{"compound": "RhCr (1 0 0) surface", "space_group": "Cmmm", "system": "5.7 Å thick film", "method": "vdW-DF-C09", "vacuum work function [eV]": 4.63}
{"compound": "MoV11 (0 0 1) surface", "space_group": "Immm", "system": "6.3 Å thick film", "method": "DFT-LDA", "vacuum work function [eV]": 5.19}
{"compound": "Ti5Se4 (1 1 0) surface", "space_group": "I4/m", "system": "6.8 Å thick film", "method": "r²SCAN+SOC", "vacuum work function [eV]": 3.61}
{"compound": "Mo9W (1 1 0) surface", "space_group": "P4/mmm", "system": "8.9 Å thick film", "method": "SG4", "vacuum work function [eV]": 4.57}
{"compound": "WTa5 (1 1 0) surface", "space_group": "P4/mmm", "system": "9.2 Å thick film", "method": "hybrid DFT (HSE06)", "vacuum work function [eV]": 4.94}
{"compound": "GaZr2Y (1 1 0) surface", "space_group": "Cmcm", "system": "8.3 Å thick film", "method": "DFT-LDA", "vacuum work function [eV]": 3.42}
{"compound": "Sn2Al2Ba3 (1 0 0) surface", "space_group": "Immm", "system": "11.4 Å thick film", "method": "r²SCAN+SOC", "vacuum work function [eV]": 3.10}
{"compound": "Zn5Co6Hf", "system": "(010) surface slab, slab thickness ca. 12 Å, Miller indices {110} in the underlying cubic lattice, Li substitution at the outermost Zn positions", "method": "DFT (PBEsol)", "vacuum work function [eV]": 3.14}
{"compound": "IrFe4 (1 1 0) surface", "space_group": "I4/m", "system": "9.1 Å thick film", "method": "DFT (r2SCAN)", "vacuum work function [eV]": 3.82}
{"compound": "VHf6As2 (10-10) surface", "space_group": "P-62m", "system": "6.4 Å thick film", "method": "HISS", "vacuum work function [eV]": 3.63}
{"compound": "BiAu3Mg2 (1 0 1) surface", "space_group": "P4/mmm", "system": "15.8 Å thick film", "method": "DFT (PBEsol)", "vacuum work function [eV]": 3.88}
{"compound": "Al2NiTi (1 1 0) surface", "space_group": "P4/mmm", "system": "8.0 Å thick film", "method": "DFT (r2SCAN)", "vacuum work function [eV]": 4.45}
{"compound": "Nb2WCN2", "space_group": "P-6m2", "system": "(11-20) surface, 5.9 Å film", "method": "DFT (PBEsol)", "vacuum work function [eV]": 4.26}
{"compound": "SnCuBa (1 1 0) surface", "space_group": "C2/m", "system": "16.6 Å thick film", "method": "DFT (r2SCAN)", "vacuum work function [eV]": 2.58}
{"compound": "SrMgPd2Ga", "space_group": "I-4m2", "system": "(100) surface, 4.2 Å film", "method": "DFT-LDA", "vacuum work function [eV]": 3.41}
{"compound": "V-phase AlSc2Si2 (1 0 0) surface", "system": "16.4 Å thick film", "method": "BLYP", "vacuum work function [eV]": 2.82}
{"compound": "Mo3Nb2Ti (0 1 0) surface", "space_group": "Cmm2", "system": "4.5 Å thick film", "method": "DFT (r2SCAN)", "vacuum work function [eV]": 4.51}
{"compound": "ZrSc3 (0001) surface", "space_group": "P63/mmc", "system": "5.1 Å thick film", "method": "DFT (PBEsol)", "vacuum work function [eV]": 3.81}
{"compound": "AgAu8Pd2 (1 1 0) surface", "space_group": "C2/m", "system": "7.8 Å thick film", "method": "HISS", "vacuum work function [eV]": 5.00}
{"compound": "GaHf6P2 (10-10) surface", "space_group": "P-62m", "system": "12.3 Å thick film", "method": "DFT (PBEsol)", "vacuum work function [eV]": 3.80}
{"compound": "BaYPt2P2", "space_group": "P-3m1", "system": "(11-20) surface, 4.1 Å film", "method": "hybrid DFT (HSE06)", "vacuum work function [eV]": 3.58}
{"compound": "BiInRh (1 1 0) surface", "space_group": "F-43m", "system": "6.8 Å thick film", "method": "SG4", "vacuum work function [eV]": 4.17}
{"compound": "CuTeSe (1 1 0) surface", "space_group": "P213", "system": "8.9 Å thick film", "method": "hybrid DFT (HSE06)", "vacuum work function [eV]": 5.31}
{"compound": "ZnMgO2", "system": "(001) surface slab, slab thickness ca. 12 Å, Miller indices {110} in the underlying cubic lattice, Cu substitution at the outermost Zn positions", "method": "r²SCAN+D3(BJ)", "remark": "doubtful", "vacuum work function [eV]": 6.03}
{"compound": "Ru2TaTi3 (1 1 0) surface", "space_group": "P4/mmm", "system": "8.6 Å thick film", "method": "hybrid DFT (HSE06)", "vacuum work function [eV]": 4.49}
{"compound": "Pd5Fe3 (1 1 0) surface", "space_group": "P4/mmm", "system": "7.6 Å thick film", "method": "HSEsol", "vacuum work function [eV]": 4.62}
{"compound": "hexagonal close-packed ruthenium metal (10-11) surface", "system": "10.2 Å thick film", "method": "DFT (r2SCAN)", "vacuum work function [eV]": 4.96, "expt.": "Ru (P63/mmc): work function = 4.8 eV (polycrystal, preferred literature value)"}
{"compound": "Ta3As (1 1 0) surface", "space_group": "I-4", "system": "14.5 Å thick film", "method": "hybrid DFT (HSE06)", "vacuum work function [eV]": 3.67}
{"compound": "AlAuNb (1 0 0) surface", "space_group": "I4mm", "system": "8.9 Å thick film", "method": "DFT (PBEsol)", "vacuum work function [eV]": 3.99}
{"compound": "Ta2S3", "system": "(110) surface slab, ~11 Å thick", "method": "v2-sregTM", "vacuum work function [eV]": 3.51}
{"compound": "Pt5Al", "space_group": "C2/m", "system": "(100) surface, 11.5 Å film", "method": "DFT (r2SCAN)", "vacuum work function [eV]": 5.36}
{"compound": "RaWF6", "space_group": "R-3m", "system": "(11-20) surface, 3.8 Å film", "method": "DFT (r2SCAN)", "vacuum work function [eV]": 3.35}